{"compound": "PtS2", "space_group": "P-3m1", "system": "neutral S vacancy, 27-atom cell, S-rich", "method": "r²SCAN+rVV10", "remark": "doubtful: it relaxed to a cell whose proportions differ from the given one's by over 8%", "formation energy [eV]": 2.31}